Within ωB97M-V/SMD//B3LYP-D4 with no outer waters, aqueous [Au(OH)4]⁻ (square planar, singlet) is found to have a Wiberg bond order from Au to hydroxide of 0.44.